1. PtS2, neutral point defect V_S in a sheet, 36-atom supercell: vdW-DF-C09 (remark: doubtful) ionisation energy 5.9 eV
2. Si15C (space group Cmm2), neutral Si vacancy (site 5 of 7), 32-atom cell: HSE06 (remark: doubtful: a label or description may not fit the structure that was computed) computed widest gap in the density of states around E_F 0.208 eV, computed ε(lowest unoccupied) − ε(highest occupied) 0.208 eV
3. cristobalite-type GeO2 (space group P4_12_12, #92), point defect P_O, 1/16 substitution: r²SCAN+rVV10 energy of substitution 4.6 eV
4. Ca4Fe4P4C3N (space group I4mm): PBEsol net magnetization 0.1 Bohr magnetons per atom